First-principles data

formula  space group  system  theory  closest phosphorus–germanium distance, charge state -1 [Å]  P dopant offset from the lattice site at q = -1 [Å]
ordered GeSe0.75S0.25  P-1, triclinic  P replacing Se (PSe), an ordered alloy, on the 2i site with 3 Ge neighbours at a mean 2.56 Å  r²SCAN+rVV10  2.43  0.08